DFT results

Formula & Case & Theory & Remark & Result \\
\hline
freestanding (100)-oriented tetragonal Hf0.5Zr0.5O2 (P42/nmc) thin film with a thickness of 8 cation layers & indexed with a = 3.6 Å, b = 3.6 Å, c = 5.2 Å, alternating Hf/Zr layers, coverage of 2 H2O per 37 Å² surface cell on each side & r2SCAN+rVV10 & not checked against measurements & energy relative to the bulk monoclinic (P21/c) phase and free H2O at 0 K 172.6 meV per cation; energy of the crystal that it was cut from relative to the bulk monoclinic (P21/c) phase 94.5 meV per cation \\
m-HfO2 (010) slab in vacuum (P21/c, 6 cation layers) & 26 Å² surface cell, 4 H2O added to each of the top and bottom faces & r2SCAN+rVV10 & not checked against measurements & energy relative to the bulk monoclinic (P21/c) phase and free H2O at 0 K -298.2 meV per cation \\